First-principles data

YGe3 [No. 63], (010) biaxial strain, ε = +2.4%; AM05; N(E) within ~0.2 eV of EF: 0.348 states/eV per atom
BiNiHf [No. 216]; HSE06; N(E) within ~0.2 eV of EF: 0.444 states/eV per atom; average Fermi velocity: 6.451 10⁵ m/s